Calculated properties

Crystal & Case & Theory & Remark & Oxygen-17 quadrupolar coupling C_Q [MHz] \\
\hline
glassy InGaZnO$_4$ & O atom (bonded to 1 In and 2 Ga; to 2 In and 2 Ga without the defect; 1.95 Å from the defect) at an O vacancy (charge +2; the missing O was bonded to 1 In, 1 Ga and 1 Zn; nearest metals In at 2.1 Å, Ga at 2.3 Å, Zn at 2.4 Å, In at 3.0 Å and In at 3.4 Å) & LAK on r2SCAN geometries & such values missed their lab check; a learned potential made the glass & 4.76 \\